We ran r²SCAN on HSE06 geometries on Fe_{Al} in α-aluminum oxide (charge -1, spin 2, about C1 symmetry, nucleus: Al with 6 O at 1.82 to 1.99 Å, 3.16 Å from the atom with the most spin) and found that its aluminum-27 nuclear quadrupole coupling eQV_zz/h is -3.17 MHz and its spin density integrated over the atom's Voronoi cell is 0.003 electrons.
We ran DD-PBE0 on HSE06 geometries on C_{Al} in aluminum nitride (charge 0, spin 1/2, about Cs symmetry, nucleus: Al with 4 N at 1.87 to 2.03 Å, 3.15 Å from the atom with the most spin) and found that its aluminum-27 nuclear quadrupole coupling eQV_zz/h is -7.97 MHz and its spin density integrated over the atom's Voronoi cell is 0.029 electrons.